Task: estimate the r2SCAN+U+rVV10 shifted to the HSE06 gap result for CrO(AsO4) (P21/c).
Answer: n (λ = 589 nm, E at 30° to c) 2.19, refractive index for 589 nm light polarised at an angle of 15° to the a-axis 2.20 and real part of the refractive index for E ∥ b at 589 nm 2.26

Task: estimate the r2SCAN+rVV10 result for Cs2AgBaBr5 (Cmc21).
Answer: first-neighbor distance r(Ag–Br) 2.63 Å, first-neighbor distance r(Ba–Br) 3.14 Å and first-neighbor distance r(Cs–Br) 3.53 Å

Task: estimate the r²SCAN result for Ba2Mg3Ag2 (C2/m).
Answer: L* 85, a* coordinate in CIELAB color space 1, yellowness (b*) -2 and C* value in CIELAB color space 3

Task: estimate the r²SCAN result for Ba4SrCa (P2/m).
Answer: DOS at the Fermi level 1.02 per eV per atom

Task: estimate the r²SCAN result for La4Mg3 (I4/mmm).
Answer: interband contribution to ε_2 at 0.5 eV 62, interband contribution to ε_2 at 0.75 eV 56, interband contribution to ε_2 at 1 eV 54, interband contribution to ε_2 at 1.25 eV 38, interband contribution to ε_2 at 1.5 eV 28 and interband contribution to ε_2 at 2 eV 19

Q: What does r2SCAN shifted to the HSE06 gap give for K2SrNp2O7 (I4/mmm)?
A: The refractive index for 589 nm light polarised normal to the c axis is 2.00 and the refractive index n in the crystallographic c direction at λ = 589 nm is 1.98.

Task: estimate the r²SCAN result for Tb2Ni2Al (Immm).
Answer: R(450 nm) 55 %, R(550 nm) 56 %, R(633 nm) 55 % and R(650 nm) 56 %

Task: estimate the r2SCAN+rVV10 result for LiHg2I (Cmcm).
Answer: interband contribution to ε_2 at 3 eV 5.1 and interband contribution to ε_2 at 5 eV 4.7

Task: estimate the r2SCAN+rVV10 result for Cs2CdZn2S4 (C2/m).
Answer: E_above_hull 28 meV atom⁻¹, atomisation energy per atom 3.18 eV atom⁻¹ and ρ_calc 4.62 g cm⁻³

Q: What does r2SCAN+rVV10 give for CdInCl3 (Pnma)?
A: The E_above_hull is 0.0 meV atom⁻¹, the atomisation energy per atom is 2.85 eV atom⁻¹ and the ρ_calc is 4.31 g cm⁻³.

Q: What does r²SCAN give for Ba2SrCa3 (Cmmm)?
A: The main component V_zz of the EFG tensor at Ba is -2.97 ×10²¹ V/m², the EFG asymmetry parameter η at the Ba site is 0.04, the absolute value of the nuclear quadrupole coupling constant of barium is 17.0 MHz, the max. NQR freq. (Ba) is 8.49 MHz, the main component V_zz of the EFG tensor at Sr is -1.21 ×10²¹ V/m² and the EFG asymmetry parameter η at the Sr site is 0.75.

Task: estimate the r²SCAN result for Ce(SH)2Br (P21/m).
Answer: net spin moment 0.0 μB/atom

Task: estimate the r²SCAN result for EuBi2O4I (P4/mmm).
Answer: 5d orbital population per Eu atom (occupied states) 1.1, normalized first moment of the occupied Eu 5d projected density of states about the VBM -3.24 eV, 4f orbital population per Eu atom (occupied states) 6.2, normalized first moment of the occupied Eu 4f projected density of states about the VBM -1.04 eV, 6s orbital population per Bi atom (occupied states) 1.7 and normalized first moment of the occupied Bi 6s projected density of states about the VBM -8.63 eV

Q: What does r²SCAN give for BaSrZn2Si2 (P-3m1)?
A: The formation energy is -0.5 eV atom⁻¹.

Q: What does r²SCAN give for La2PaPuN6 (P21/c)?
A: The m*_DOS (electrons) is 3.5 m0, the electron effective density of states (Nc) at room temperature is 1.6e+20 cm^-3, the E(next same-spin CB) − E(lowest CB) is 0.07 eV, the m_h is 1.6 m0, the density of states effective mass of holes is 3.0 m0 and the effective DOS N_v (T = 300 K) is 1.3e+20 cm^-3.

Task: estimate the r²SCAN result for BaMg2CrN4 (Pmn21).
Answer: ∂E_g/∂p 14.7 meV/GPa, theoretical derivative of the band gap with respect to ln V -1.49 eV, theoretical dE_g^dir/d ln V -1.49 eV and incompressibility K 101 GPa

Task: estimate the r2SCAN+rVV10 result for C8H10BaN2O7 (C2/c).
Answer: bulk-to-shear modulus ratio 2.54, speed of longitudinal sound waves 4.56 km/s, v_t 2.32 km/s, mean sound velocity v_m 2.60 km/s, Debye temperature θ_D 365 K and minimum phonon thermal conductivity 1.1 W/(m K)

Task: estimate the r2SCAN shifted to the HSE06 gap result for magnesium hydrogen sulfate (P21/c).
Answer: n (λ = 589 nm, E at 8° to c) 1.53, real part of the refractive index for E ∥ b at 589 nm 1.56 and refractive index n for 589 nm light polarised nearly normal to the b–c plane 1.56

Q: What does r2SCAN+U+rVV10 give for RbMoH2Cl8 (P-1)?
A: The 4p orbital population per Rb atom (occupied states) is 6.0, the normalized first moment of the occupied Rb 4p projected density of states about the VBM is -9.21 eV, the 4d orbital population per Mo atom (occupied states) is 4.4, the 1s orbital population per H atom (occupied states) is 0.4, the normalized first moment of the occupied H 1s projected density of states about the VBM is -5.55 eV and the 3p orbital population per Cl atom (occupied states) is 5.4.

Q: What does r2SCAN+rVV10 give for C8H2Cu2N12O (C2/c)?
A: The Curie-Weiss temperature θ_CW is 1.5 K.

Task: estimate the r²SCAN result for MnRh4Al5 (P4/mmm).
Answer: magnetisation μ_0M 0.25 T and spin polarization at E_F 20 %

Q: What does r²SCAN give for Mg2PtAg (Fm-3m)?
A: The interband contribution to ε_2 at 0.5 eV is 32, the interband contribution to ε_2 at 0.75 eV is 47, the interband contribution to ε_2 at 1 eV is 38, the interband contribution to ε_2 at 1.25 eV is 19, the interband contribution to ε_2 at 1.5 eV is 9.6 and the interband contribution to ε_2 at 2 eV is 5.7.

Q: What does r²SCAN give for Ba6Au5P (Immm)?
A: The formation energy is -0.8 eV atom⁻¹.

Task: estimate the r²SCAN result for LaZnGa4 (P6/mmm).
Answer: DOS at the Fermi level 0.32 per eV per atom